ZnMg2SeS2 [Cmc2_1], (110) facet, against: ZnSe by band alignment (HSE06, as a correction to r²SCAN+rVV10) -> barrier for electrons from ZnSe by HSE06 0.68 eV, barrier for holes from ZnSe by HSE06 0.72 eV, limiting barrier from ZnSe by HSE06 0.68 eV